Computed values

Formula	Space group	System	Method	Remark	Highest phonon wavenumber at q = 0 (without LO–TO splitting) [cm^-1]
CoPd2Ni	P4/mmm	-	r2SCAN meta-GGA	doubtful: it relaxed to a cell whose proportions differ from the given one's by over 8%; without LO-TO splitting	248
AuNi2Sn	P4/mmm	-	DFT (PBEsol)	without LO-TO splitting	218
Nb2Ru	P-3m1	at 2 GPa	r2SCAN meta-GGA	without LO-TO splitting	250
BiSbSTe2	Cm	+2% uniaxial strain along [010]	PET-OMAD-S+D3(BJ) (machine-learned potential)	without LO-TO splitting	217
ferroelectric lithium tantalate	R3c	+3% uniaxial strain along [0001]	DFT (PBEsol)	without LO-TO splitting	891
Mg2Pb3S5	R-3m	-1% uniaxial strain along [1-100]	MACE-MPA-0 (machine-learned potential)	without LO-TO splitting	330
dimolybdenum carbide (Mo2C)	P-3m1	-	DFT-LDA	without LO-TO splitting	633
barium thioaluminate (BaAl2S4)	I422	-	r2SCAN meta-GGA	without LO-TO splitting	516